Compound; Case; Theory; Remark; Segregation energy from the film's middle (negative if favorable) [eV per Sr]
a free-standing (001) film of 6 cation layers cut from antipolar orthorhombic (Pbca) ZrO2; indexed on a 10.1 × 5.3 × 5.1 Å cell, bare, doped with 1 Sr for Zr and 1 O vacancy per 53 Å² cell, dopants in the second cation layer; one-shot HSE06 on r2SCAN+rVV10 orbitals and geometries; "the same calculation in r2SCAN+rVV10 missed its lab check; includes a lasting rearrangement of the host; the doped film is only metastable with the dopants in the middle; includes a rearrangement of a face with the dopants in the middle"; -1.227